| formula | space group | experimental value | functional | mass density [g cm⁻³] | decomposition energy ΔE_d (compound minus competing phases) [meV atom⁻¹] | atomization energy per atom [eV/atom] |
|---|---|---|---|---|---|---|
| α-AgVO3 | C2/c | AgVO3 (orthorhombic): density 5200 kg/m³ | r²SCAN | 4.76 | 5 | 5.06 |